r²SCAN ΔSCF on r²SCAN+rVV10 geometries predicts that a surface Al atom (bonded to 3 O, and to N of the adsorbate; 0.3 Å above the adsorbate-free surface's top heavy atom) beside intact adsorbed SiH2(NHtBu)2 on clean (0001)-oriented α-Al2O3 surface (coverage 0.73 per nm²) (remark: its lab check passed, but had no case like this; partly dissociated, with a bond stretched by over 18%; a bond of the surface opens) has a core-level Al 2p3/2 binding-energy shift (relative to the substrate's own line) of -0.83 eV, an initial-state part of the Al 2p3/2 shift (relative to the substrate's own line) of -1.04 eV and a final-state (screening) part of the Al 2p3/2 shift (relative to the substrate's own line) of 0.21 eV.